compound; space group; case; method; remark; result
CuNi3S4; #215; -; PBEsol+DMFT; -; "max. long-lived d moment (PM state) 0.161 μ_B; largest unscreened (instantaneous) d-shell local moment 1.113 μ_B; mass enhancement factor 1.330"
Ba2Mo2CO5; #123; -; PBEsol+DMFT; -; "max. long-lived d moment (PM state) 0.249 μ_B; largest unscreened (instantaneous) d-shell local moment 1.696 μ_B; mass enhancement factor 1.245"
CsCoS2; #160; -; PBEsol+DMFT; -; "max. long-lived d moment (PM state) 0.050 μ_B; largest unscreened (instantaneous) d-shell local moment 1.287 μ_B"
MnTe; F-43m; +1.5% biaxial strain in the (111) plane, other dimensions held; PBEsol+DMFT; -; "max. long-lived d moment (PM state) 4.295 μ_B; largest unscreened (instantaneous) d-shell local moment 4.349 μ_B"
Co2Ir; #140; -; PBEsol+DMFT; -; "max. long-lived d moment (PM state) 0.848 μ_B; largest unscreened (instantaneous) d-shell local moment 1.657 μ_B; mass enhancement factor 2.181"
Co2BiO6; P-31m; -; PBEsol+DMFT; -; "max. long-lived d moment (PM state) 0.488 μ_B; largest unscreened (instantaneous) d-shell local moment 1.458 μ_B; mass enhancement factor 1.646"
YMn2PbSi; #107; in the unit cell of YMn2GeSi; PBEsol+DMFT; -; "max. long-lived d moment (PM state) 1.753 μ_B; largest unscreened (instantaneous) d-shell local moment 2.494 μ_B"
Co6AlGa; P4/mmm; -0.75% biaxial strain in the (110) plane; PBEsol+DMFT; -; "max. long-lived d moment (PM state) 0.857 μ_B; largest unscreened (instantaneous) d-shell local moment 1.604 μ_B; mass enhancement factor 2.038"
MnPt4Cd3; Pmmm; on the lattice of MnPt4Zn3; PBEsol+DMFT; -; "max. long-lived d moment (PM state) 3.862 μ_B; largest unscreened (instantaneous) d-shell local moment 3.965 μ_B"
Ba2CaMnO6; Fm-3m; -; PBEsol+DMFT; -; "max. long-lived d moment (PM state) 1.195 μ_B; largest unscreened (instantaneous) d-shell local moment 2.138 μ_B; mass enhancement factor 1.771"
Hf2TiSiC4; P3m1; P3m1 order with 20% unlike pairs; PBEsol+DMFT; -; "max. long-lived d moment (PM state) 0.000 μ_B; largest unscreened (instantaneous) d-shell local moment 1.462 μ_B"
IrCoAl2; #123; +2% equibiaxial strain in (001); PBEsol+DMFT; -; "max. long-lived d moment (PM state) 0.253 μ_B; largest unscreened (instantaneous) d-shell local moment 1.356 μ_B; mass enhancement factor 1.501"
Zr3PdNi3P4; #6; in the unit cell of Zr3PdNi3As4; PBEsol+DMFT; -; "max. long-lived d moment (PM state) 0.032 μ_B; largest unscreened (instantaneous) d-shell local moment 1.006 μ_B; mass enhancement factor 1.139"
TaNbSi3C5; #156; -2% [1-100] uniaxial strain; PBEsol+DMFT; -; "max. long-lived d moment (PM state) 0.107 μ_B; largest unscreened (instantaneous) d-shell local moment 1.629 μ_B; mass enhancement factor 1.026"
V2CrCo9; P4/mmm; -; PBEsol+DMFT; -; "max. long-lived d moment (PM state) 0.257 μ_B; largest unscreened (instantaneous) d-shell local moment 2.042 μ_B; mass enhancement factor 1.505"
MnAl2TiO6; R3; -0.5% biaxial strain in the (0001) plane; PBEsol+DMFT; not the ground state; "max. long-lived d moment (PM state) 4.817 μ_B; largest unscreened (instantaneous) d-shell local moment 4.835 μ_B"
V3Mn4Ga; Pmmm; -; PBEsol+DMFT; -; "max. long-lived d moment (PM state) 0.600 μ_B; largest unscreened (instantaneous) d-shell local moment 1.994 μ_B; mass enhancement factor 1.508"
HfMnSb; #129; -; PBEsol+DMFT; -; "max. long-lived d moment (PM state) 0.355 μ_B; largest unscreened (instantaneous) d-shell local moment 1.940 μ_B; mass enhancement factor 1.385"
Ti6CrCo5; Cmmm; -; PBEsol+DMFT; -; "max. long-lived d moment (PM state) 0.403 μ_B; largest unscreened (instantaneous) d-shell local moment 1.867 μ_B; mass enhancement factor 1.552"
ZrCo2Sb2; #164; -; PBEsol+DMFT; -; "max. long-lived d moment (PM state) 0.200 μ_B; largest unscreened (instantaneous) d-shell local moment 1.393 μ_B; mass enhancement factor 1.349"
ordered NbSe0.5S0.5; #25; ordered, space group Pmm2, 50% unlike pairs; PBEsol+DMFT; -; "max. long-lived d moment (PM state) 0.115 μ_B; largest unscreened (instantaneous) d-shell local moment 1.729 μ_B; mass enhancement factor 1.123"
VPd5Te; #123; -; PBEsol+DMFT; -; "max. long-lived d moment (PM state) 2.162 μ_B; largest unscreened (instantaneous) d-shell local moment 2.660 μ_B"
Mn2CoAl; F-43m; -0.75% biaxial strain in the (110) plane; PBEsol+DMFT; -; "max. long-lived d moment (PM state) 3.075 μ_B; largest unscreened (instantaneous) d-shell local moment 3.354 μ_B"
Ti2Ag; #139; -2.25% [001] uniaxial strain; PBEsol+DMFT; -; "max. long-lived d moment (PM state) 0.105 μ_B; largest unscreened (instantaneous) d-shell local moment 1.679 μ_B; mass enhancement factor 1.167"